DFT results

## AlIr (#221), interstitial sulfur atom (Sᵢ), most stable position, S coordination: 2 Al + 3 Ir, S source: S₂(g)
RPBE on rescaled r2SCAN geometries results
remark: not checked against measurements; the real crystal is probably full of vacancies, unlike this ideal one; the small cell strains the interstitial, raising its energy
solution energy (without zero-point energy): 5.68 eV
solution energy (with zero-point energy from r2SCAN): 5.73 eV

## tetragonal (P42/nmc) HfO₂:Ca with Ca at a cation-site fraction of 3.12% and compensating V_O at an O-site fraction of 1.56%, -1% biaxial strain relative to the polar phase's (111) plane, lowest-energy orientation for this phase, one Hf₃₁CaO₆₃ SQS cell
LDA results
remark: not checked against measurements; the tetragonal cell is distorted, and is tetragonal only on average
shortest edge of the pseudocubic cell: 5.018 Å
middle edge of the pseudocubic cell: 5.020 Å
longest edge of the pseudocubic cell: 5.104 Å

## w-aluminum nitride, carbon–vacancy defect pair (CN–VN), charge +2, atom: C with 4 Al at 1.85 to 1.94 Å, part of the defect
HSE06 ΔSCF on r2SCAN geometries results
remark: such values missed their lab check
core-level C 1s binding-energy shift (relative to C on N's site at charge -1): 1.97 eV

## amorphous InGaZnO4 of low density (5.53 g/cm³), O atom (bonded to 2 In and 1 Ga; 3.77 Å from the defect) at an O vacancy (charge 0; the missing O was bonded to 2 In and 1 Ga; nearest metals Ga at 1.8 Å, In at 1.8 Å, In at 2.7 Å, Ga at 2.9 Å and Zn at 3.3 Å)
HSE06 on r2SCAN geometries results
remark: such values missed their lab check; a learned potential made the glass
quadrupole coupling C_Q of ¹⁷O: 3.96 MHz

## formation of SiH₂N(C(CH₃)(NCH(CH₃)₂))(CH(CH₃)₂)* and H* from SiH₃N(C(CH₃)(NCH(CH₃)₂))(CH(CH₃)₂)* on the CoSi(100) surface terminated by Co and Si atoms
optB88-vdW//rev-vdW-DF2 results
remark: not checked against measurements
reaction energy (each species adsorbed separately): -0.20 eV

## SiF₂I₂* -> SiFI₂* + F* on PtSi(011) with Si termination, in the b < a < c setting
rev-vdW-DF2 results
remark: a lower path, on which other bonds change too, may exist; further bonds break past the saddle
Si-F distance in the transition state (breaking bond): 1.79 Å
magnitude of the transition state's imaginary frequency (rigid slab): 94 cm-1
net Bader charge on the adsorbate in the transition state: -0.42 e
zero-point correction to the forward barrier: -0.05 eV

## Hf₀.₅Zr₀.₅O₂:Mg (Pca2₁, 3.12% cation-site substitution, 1.56% of O sites vacant for charge balance), (001) growth plane, +3% biaxial strain, disorder represented by a single quasi-random Zr₁₆Hf₁₅MgO₆₃ supercell
r2SCAN+rVV10 results
remark: not checked against measurements
mean static permittivity (at fixed strain): 26.8
static permittivity normal to the film (at fixed strain): 28.0
mean optical permittivity: 4.80
static permittivity along the long axis a (at fixed strain): 21.0
static permittivity along b (at fixed strain): 31.3
static permittivity along the polar axis c (at fixed strain): 28.0

## the reaction H2* → 2 H* on Ni(111)
rev-vdW-DF2 results
remark: not checked against measurements
reaction energy (each species adsorbed separately): -0.82 eV

## Ge-alloyed polar Pca2₁ ZrO₂ with Ge on 6.25% of cation sites, (001)-oriented film, ε = -2% (biaxial), one Zr₃₀Ge₂O₆₄ special quasirandom structure, monodomain, x1 along the long cell axis, x3 along P referenced to fluorite
r2SCAN results
remark: not checked against measurements
piezoelectric constant e33: -1.13 C/m²
piezoelectric constant e31: -1.68 C/m²
piezoelectric constant e32: -2.26 C/m²
piezoelectric constant e15: -0.21 C/m²
piezoelectric constant e24: 0.97 C/m²

## amorphous Ga-Zn-O with Ga:Zn = 1:5, O atom (neighbours Ga at 1.81 Å (which has 5 O), Ga at 1.83 Å (4 O), Zn at 1.92 Å (4 O); 3.01 Å from the defect) at an O vacancy holding one H (charge -1; as H on metal; the missing O was bonded to 2 Ga and 1 Zn; nearest metals Ga at 1.7 Å, Zn at 1.8 Å, Ga at 2.5 Å, Zn at 3.1 Å and Zn at 3.3 Å)
LAK ΔSCF on r2SCAN geometries results
remark: not checked against measurements; a learned potential made the glass; metals trap two of the electrons, and in HSE06 such forms are almost never as stable as charge +1; without the cell's charged background, about 0.2 eV higher per unit of positive charge
core-level O 1s binding-energy shift (relative to its element's mean in the defect-free film): -0.37 eV

## 3 Ni atoms clustered on an α-cristobalite SiO₂(101) surface having 4.9 single surface hydroxyls (one OH per Si) per nm², lowest-energy isomer identified, without surface reaction
PBEsol results
remark: the same calculation in r2SCAN+rVV10 missed its lab check; may include a change of the surface itself; rests on an intact structure that is metastable against reacting with the surface; the flat form isn't level
energy to detach one atom as an isolated adatom: 1.56 eV

## zinc blende boron nitride, nickel substituting for boron (NiB), neutral defect with 3 unpaired electrons
r2SCAN + T-matrix and Boltzmann transport results
remark: this method missed its lab check; leaves out scattering by the defect's spin or reorientation
threshold defect concentration (lowering the lattice thermal conductivity at 300 K by 10%): 3.7e+18 cm⁻³
threshold defect concentration (lowering the lattice thermal conductivity at 300 K by 50%): 7.3e+19 cm⁻³